Formula  Symmetry  Case  Method  Remark  Result
bare Al(111) surface  -  reaction CoCp2 → Co(C5H5)* + C5H5* (dissociative adsorption), 1.10 nm² surface cell  r²SCAN+rVV10  the saddle covers only a later part of the step  TS bond length r(Co–C), shortest of 5 bonds broken in the reaction 2.55 angstrom; TS bond length r(Co–C), longest of 5 bonds broken in the reaction 4.09 angstrom; lower bound on the imaginary frequency of the transition state 105 cm⁻¹
cyclo[C(CHC)CCCHCH] on O-covered Ru(101̄5), θ(O) = 8.9 nm⁻²  -  surface cell area 1.35 nm²  rev-vdW-DF2  the layer rearranges into a higher form than its reference, and a lower one may exist; the search may have missed a lower arrangement of the layer  Bader charge on the adsorbate (net) -1.09 e; change in work function due to adsorption -0.54 eV; ω_max of the adsorbate (harmonic) 3120 cm⁻¹
dissociation of adsorbed SiCl₄ into SiCl₃* and Cl* on Si-terminated WSi₂(112) (tetragonal phase) bearing 4.0 N(CH₃)₂ per nm²  -  surface cell area 1.24 nm²  r²SCAN+rVV10//rev-vdW-DF2  the same calculation in rev-vdW-DF2 missed its lab check on clean surfaces' barriers; the barrier may be too low, as DFT didn't follow the whole path  transition-state energy relative to the adsorbed reactant 1.04 eV; apparent activation barrier, referenced to the gas-phase reactant 0.63 eV
amorphous mixed oxide of indium, gallium and zinc in the atomic proportions 2:1:2  -  In atom (bonded to 5 O; 2.72 Å from the defect) at interstitial H (charge -1; as a hydroxyl; nearest metals In at 2.6 Å, In at 2.7 Å, Ga at 2.7 Å, In at 2.8 Å and In at 3.0 Å)  LAK on r²SCAN geometries  such values missed their lab check, which had only other elements; a learned potential made the glass; it may ionize in a larger cell; metals trap two of the electrons, and in HSE06 such forms are almost never as stable as charge +1; includes a lasting rearrangement of the glass  ¹¹⁵In quadrupolar coupling constant C_Q 265 MHz
the aqueous cleavage of the Si-O bond of Si(OSiH3)F2-OSiH3 (a cluster model of SiO2) by F⁻  -  6 further explicit waters, etchant at 1 mol/L, associative path  PBE0-D3(BJ)/SMD//B3LYP-D4  this method missed its lab check  ΔG_RC relative to isolated reactants (T = 25 °C) 21.6 kJ mol⁻¹; relative Gibbs energy of intermediate 1 (adduct, 25 °C, separated reactants = 0) -9.2 kJ mol⁻¹; Gibbs energy at 25 °C of the second transition state, where the silicon–oxygen bond forms, referenced to infinitely separated reactants 21.6 kJ mol⁻¹; free energy of intermediate 2 (an adduct) with respect to the isolated reactants at 25 °C 10.2 kJ mol⁻¹; Gibbs free energy of TS3 (2 H transfers) relative to the separated reactants at 25 °C 32.1 kJ mol⁻¹; relative free energy ΔG of the adduct INT3 at 25 °C with the separated reactants as reference 24.8 kJ mol⁻¹
wurtzite AlN  P63mc  Ca on Al's site next to interstitial H, net spin 0 μB at charge 0 and 1 μB at charge -1, in a metastable form at charge -1  HSE06  one charge is never the lowest (negative U); from an extrapolated curve; such values missed their lab check  structural relaxation energy of the q = -1 state from the atomic positions of the q = 0 state 1.76 eV
amorphous mixed oxide of indium, gallium and zinc in the atomic proportions 1:3:6  -  O atom (bonded to 1 In, 1 Ga and 2 Zn; 3.20 Å from the defect) at interstitial H (charge -1; as H on metal; nearest metals Zn at 1.6 Å, In at 2.2 Å, Zn at 2.6 Å, Ga at 2.7 Å and Ga at 3.1 Å)  r2SCAN  not checked against measurements; a learned potential made the glass; usually not the lowest form at this charge; includes a lasting rearrangement of the glass; without the cell's charged background, about 0.2 eV higher per unit of positive charge; with the core hole its sign may differ  initial-state O 1s core-level shift (CLS) from the mean O binding energy in the defect-free film 0.21 eV; O 1s binding energy shift in the initial-state approximation, relative to the same atom without the defect 0.00 eV
clean RuAl(110) surface with an adsorbed Mn_6 cluster  -  not reacted with the substrate  r²SCAN+rVV10  this method missed its lab check; the program warned about an electronic state; the slab's magnetism may be an artefact  energy of the non-flat (heaped or upright) geometry referenced to the flat-lying geometry 1.62 eV
α-Al₂O₃  -  carbon dopant on an oxygen site adjacent to a zinc dopant on an aluminum site, charge -1, spin 1, about C1 symmetry, nucleus: C with 3 Al at 1.91 to 2.07 Å and 1 Zn at 2.14 Å, part of the defect and with the most spin  HSE06  -  smallest-magnitude principal value of the ¹³C hyperfine tensor -45.8 MHz; A(¹³C) principal value (second largest in magnitude) 53.0 MHz; A(¹³C) principal value (largest in magnitude) 60.3 MHz; core-polarization contribution to the ¹³C isotropic hyperfine coupling constant -76.5 MHz
Ir(111)-(2×2) with 0.25 ML of O in fcc sites  -  O atom (in C3CoNO4; bonded to C; O-C 1.13 Å) of reacted Co(CO)3(NO) (split into C2CoNO3 (on Ir) and CO (on Ir and O)), areal coverage of 0.98 per square nanometer  PBEsol ΔSCF on r²SCAN+rVV10 geometries  its lab check passed, but had no case like this; other products may be lower; a charge-transfer final state, so the main line may lie higher  BE(O 1s) relative to the Fermi edge with single-line experimental calibration 532.81 eV
HfZrO4  Pc  Cr on Hf's site, polar orthorhombic phase, Hf and Zr in alternate (001) planes, charge +1, spin 1/2, about C1 symmetry, nucleus: O with 1 Cr at 1.94 Å, 2 Zr at 2.17 to 2.30 Å and 1 Hf at 2.41 Å, 1.94 Å from the atom with the most spin  HSE06  may be spin-contaminated  ¹⁷O principal hyperfine coupling constant (smallest in magnitude) 3.35 MHz; ¹⁷O principal hyperfine coupling constant (middle by magnitude) -9.05 MHz; ¹⁷O A-tensor eigenvalue of largest magnitude 15.0 MHz; A_iso^core(¹⁷O) -2.02 MHz
the aqueous cleavage of the Ge-Ge bond of Ge(GeH3)(OH)2-GeH3 (a cluster model of germanium) by HF  -  1 further explicit water, etchant at 1 mol/L, an alternative to the lowest path found, direct path with no adduct  PBE0-D3(BJ)/SMD//B3LYP-D4  this method missed its lab check; ωB97M-V's barriers for Ge and SiGe are far above those from measured etch rates  ΔG‡(25 °C, largest rise from reactants or any earlier minimum) 188.3 kJ mol⁻¹
α-cristobalite SiO₂(101) with a single-silanol density of 4.9 nm⁻²  -  band of the Si-O stretch of O bonded to Hf and Si (mixed with the C-C stretch of CH3 bonded to C; one mode per cell) at the reacting site after the step O-H* + Hf(NEt2)4 → O-Hf(NEt2)3* + HNEt2, cell area 1.6 nm²  PBEsol  such values missed their lab check in r2SCAN+rVV10; the product may have lower forms  ω_harm 1034 cm⁻¹
β-Ga₂O₃  -  cadmium dopant on a gallium site, charge +1, spin 1, on the Ga site with 6 O at a mean 2.00 Å, about Cs symmetry, nucleus: O with 2 Ga at 1.83 Å and 1 Cd at 2.06 Å, 3.14 Å from the atom with the most spin  r²SCAN on HSE06 geometries  in a test radical the isotropic part was over 25% off the all-electron value  ¹⁷O isotropic hyperfine coupling constant -24.4 MHz; anisotropic ¹⁷O hyperfine coupling constant b (A∥ = a + 2b) -13.0 MHz
gallium zinc oxide (amorphous, 1 Ga per 1 Zn)  -  O atom (bonded to 3 Ga; 3.16 Å from the defect) at an O vacancy (charge 0; the missing O was bonded to 2 Ga and 1 Zn; nearest metals Ga at 1.2 Å, Ga at 1.6 Å, Zn at 2.1 Å, Zn at 2.8 Å and Ga at 3.2 Å)  LAK on r²SCAN geometries  such values missed their lab check; a learned potential made the glass  C_Q(¹⁷O) 5.29 MHz
[Cu(NH₂OH)₂(H₂O)₄]^2+ + NH₂OH <=> [Cu(NH₂OH)₃(H₂O)₃]^2+ + H₂O (aqueous)  -  ligand, in any protonation state: hydroxylamine  PBE0-D3(BJ)/SMD//B3LYP-D4 with no outer waters  the same calculation in ωB97M-V/SMD missed its lab check; the method's mean absolute error on like measurements is 10.0 log units  log stability constant (log₁₀ K) at 25 °C 3.7
layered hexagonal (held flat) Al0.67Sc0.33N with Mg on 4.17% of the cation sites and Ti on 4.17% of the cation sites  -  stress-free, one quasi-random Al28Sc16Ti2Mg2N48 cell  r2SCAN  not checked against measurements  a lattice parameter 3.454 angstrom; unit-cell edge c 4.294 angstrom
monoclinic ZrO₂  P2₁/c, monoclinic  tungsten dopant on a zirconium site, charge +1, spin 1/2, about C1 symmetry, nucleus: O with 1 W at 2.09 Å and 3 Zr at 2.20 to 2.32 Å, 2.09 Å from the atom with the most spin  PBEsol on HSE06 geometries  -  ¹⁷O isotropic hyperfine coupling constant 1.11 MHz; anisotropic ¹⁷O hyperfine coupling constant b (A∥ = a + 2b) -5.49 MHz; ¹⁷O quadrupole coupling constant -2.43 MHz; spin density integrated over the atom's Voronoi cell 0.045 electrons
wurtzite GaN  P6₃mc, hexagonal  beryllium dopant on a gallium site adjacent to a phosphorus dopant on a nitrogen site, charge +1, C1 symmetry, local vibrational mode: the 2nd highest of 8  r2SCAN  -  harmonic vibrational wavenumber 793 cm⁻¹
gas-phase protolysis Ru(MeCp)2 + CH3OH → Ru(CH3O)(MeCp) + MeCpH  -  MeCpH: 1-methylcyclopentadiene  ωB97X-D3(BJ)  -  entropy of the singlet transition state relative to the separated reactants at 298 K and 1 bar -153.1 J/(mol K); ZPE correction to the singlet barrier height measured from the isolated reactants -10.6 kJ mol⁻¹
tantalum at the coincidence-lattice interface between the (001) faces of Cu and TiN  -  interfacial solute density of one atom per 0.83 nm², 13:9 surface cells in coincidence at 33.7°, TiN side strained by 1.5% and 1.5%  PBEsol  the same calculation in r2SCAN missed its lab check; an idealized interface, with no sites tried inside the TiN  Rice-Wang change in cleavage work per impurity atom (negative when embrittling), impurity left on the TiN side of the cleaved interface 4.61 eV
amorphous In-Ga oxide (In:Ga = 1:2)  -  O atom (bonded to 2 In and 1 Ga; 3.92 Å from the defect) at an O vacancy (charge +2; the missing O was bonded to 2 In and 1 Ga; nearest metals In at 1.6 Å, Ga at 2.6 Å, In at 2.6 Å, Ga at 3.1 Å and Ga at 3.6 Å)  HSE06 on r²SCAN geometries  such values missed their lab check; a learned potential made the glass; includes a lasting rearrangement of the glass  C_Q(¹⁷O) 4.28 MHz
reaction TiCl4* → TiCl3* + Cl* on Al-terminated γ-TiAl(110) precovered with 3.7 CH3CH(CH2)CH3 per nm²  -  surface cell area 1.37 nm²  optB88-vdW//rev-vdW-DF2  the same calculation in rev-vdW-DF2 missed its lab check on clean surfaces' barriers; the barrier may be too high, as the path starts above the reactants' lowest state; the surface itself rearranges; the layer rearranges into a higher form than its reference, and a lower one may exist; may include a further rebuilding of the surface; any barrier to entering the layer is left out  apparent activation barrier, referenced to the gas-phase reactant -0.55 eV
4H-SiC  -  vacancy on the silicon sublattice adjacent to oxygen at an interstitial site, hexagonal Si site, spin moment 0 μB in charge state 0 and 1 μB in charge state -1  r2SCAN  the same atoms are lower as another defect; the spin is unsure; may be a broken-symmetry spin state; other motions may carry the capture; such barriers missed their lab check, and real ones can be far lower  activation barrier for capture of an electron at charge 0, Marcus model 0.21 eV